PbCl2 in Fm-3m
functional: DFT-r2SCAN
Voigt-Reuss-Hill Poisson ratio ν_VRH: 0.364
longitudinal acoustic velocity (polycrystalline average): 3.324 km/s
transverse elastic wave velocity in the polycrystal: 1.538 km/s
Debye characteristic temperature from elastic data: 168.8 K
experiment: PbCl2 (orthorhombic, Pnma): Poisson's ratio = 0.342 (298 K, Hill average of single-crystal constants, Brillouin scattering elastic constants), longitudinal speed of sound = 2.698 km/s (single crystal, 298 K, isotropic Hill average from single-crystal elastic constants, Brillouin scattering), transverse speed of sound = 1.323 km/s (298 K, isotropic Hill average from single-crystal constants, Brillouin scattering elastic constants), Debye temperature = 148.7 K (single crystal, 298 K, from elastic constants, isotropic Hill average from single-crystal elastic constants, Brillouin scattering)

K2TaNbO6 in P4mm, +1.5% uniaxial strain along [100]
functional: DFT-PBE
volume: 13.3 Å^3/atom

cubic cesium tin bromide
functional: DFT-PBEsol
K0: 23 GPa

orthorhombic AlB7N8 in Imm2, P = 4 GPa
functional: PBE+D3(BJ)
calculated Eg: 2.80 eV

Na2CO3 in C2/m, +2.4% biaxial strain in the (001) plane
functional: DFT-PBE
average ε∞: 2.315
polarization-averaged long-wavelength refractive index: 1.522
experiment: unstrained Na2CO3 (C2/m): refractive index = 1.535 (powder)

orthorhombic CdZn2O3 in Imm2, under biaxial strain of +0.75% in the (001) plane
functional: DFT-PBE
calculated Eg: 0.17 eV

Cu6ZnGe in P-6m2
functional: PET-OMAD-S (machine-learned potential)
G_VRH: 45.21 GPa
Hill-averaged Young's modulus: 121.9 GPa
second-order elastic constant C11: 191.3 GPa
second-order elastic constant C12: 116.5 GPa
second-order elastic constant C13: 90.70 GPa
second-order elastic constant C33: 228.5 GPa

Sn2GeSi in Cm, +1.6% uniaxial strain along [100]
functional: DFT-PBE
largest Si–ligand distance in the first coordination shell: 2.665 Å
mean transverse strain ε_trans: -0.326 %

rhombohedral ordered Zr0.8Ti0.2O2 in R-3m
functional: SevenNet-l3i5 (machine-learned potential)
second-order elastic constant C44: 127.7 GPa
Voigt-Reuss-Hill Poisson ratio ν_VRH: 0.338
longitudinal acoustic velocity (polycrystalline average): 7.777 km/s
transverse elastic wave velocity in the polycrystal: 3.850 km/s
Debye characteristic temperature from elastic data: 578.7 K

Fe2PtPd5 in P4/mmm
functional: PET-OMat-S (machine-learned potential)
remark: without LO-TO splitting
maximum zone-center phonon frequency (no LO-TO splitting): 208 cm-1

tetragonal Na4HgTl3 in P-4m2
functional: SCAN
remark: doubtful
electronic density of states near the Fermi level (within about 0.2 eV): 0.222 states/eV per atom

tetragonal Sr2TiSnO6 in P4/mmm, using the Ba2TiSnO6 cell parameters
functional: rigid-ion Morse (force field)
frequency of the lowest Γ-point optical mode (negative values denote imaginary frequencies): 66.56 cm-1

orthorhombic SiMoO5 in Amm2
functional: DFT-PBEsol
calculated density: 4.305 g/cc
average nearest-neighbor distance: 1.803 Å
unit-cell edge length a: 3.628 Å
unit-cell parameter b: 3.620 Å
unit-cell edge length c: 11.98 Å
average Si-site bond length (5 nearest neighbors): 1.812 Å

rhombohedral SnSi6C7 in R3m, under biaxial strain of -2% in the (11-20) plane
functional: DFT-r2SCAN
calculated minimum direct band gap: 2.664 eV

tetragonal K2CuFeBr6 in P4/mmm
functional: MS2
remark: doubtful: it includes the strain energy of another functional's geometry
E_form: -1.02 eV per atom

cubic AuZnAl in F-43m
functional: MACE-MPA-0 (machine-learned potential)
volume: 18.7 Å^3/atom

orthorhombic Sn2BiTaO6 in Amm2
functional: HSE06@PBE
calculated minimum direct band gap: 3.208 eV

trigonal WMoSe2Te2 in P3m1
functional: DFT-r2SCAN
me*: 0.47 m₀

orthorhombic PbSrCuO3 in Imm2
functional: DFT-r2SCAN
remark: doubtful: it includes the strain energy of another functional's geometry
E_form: -1.67 eV per atom

trigonal CdZnAsI in P3m1
functional: PBEsol+D3(BJ)
frequency of the lowest Γ-point optical mode (negative values denote imaginary frequencies): 37.06 cm-1

rhombohedral InB3Sb4 in R3m
functional: PET-OMAD-S (machine-learned potential)
remark: without LO-TO splitting
maximum zone-center phonon frequency (no LO-TO splitting): 610 cm-1

hexagonal InBGe in P63/mmc
functional: SCAN
remark: doubtful: the k-mesh, or the interpolation on it, may be too coarse
electronic density of states near the Fermi level (within about 0.2 eV): 0.266 states/eV per atom

Hf3TiO8 in P-4m2
functional: DFT-PBEsol
calculated Eg: 2.32 eV

Te4Se5 in P1, P1 order with 89% unlike pairs
functional: HSE06@PBE
calculated minimum direct band gap: 0.662 eV